Computed values

1. Mg3Se4O10Cl2 in C2/m: r2SCAN+U calculated least direct gap 4.22 eV
2. Ba4In2Te2S5 in P4/mbm: hybrid DFT (HSE06) calculated least direct gap 2.94 eV
3. K2MgS2 in Ibam: hybrid DFT (HSE06) calculated least direct gap 4.16 eV
4. Al2SiTe in C2/m: hybrid DFT (HSE06) calculated least direct gap 1.34 eV, calculated band gap with spin-orbit coupling 0.64 eV
5. SrWN3 in P1: HSE06+D3 calculated least direct gap 2.33 eV, density 7.56 g/cm³, energy above competing phases 86 meV/atom
6. BiTa3O9 in P21/m: hybrid DFT (HSE06) calculated least direct gap 4.27 eV, density 8.82 g/cm³, energy above competing phases 12 meV/atom
7. AgCuZnGeTe4 in I-4: hybrid DFT (HSE06) calculated least direct gap 0.95 eV, calculated band gap with spin-orbit coupling 0.72 eV
8. rocksalt BaPo: hybrid DFT (HSE06) calculated least direct gap 2.54 eV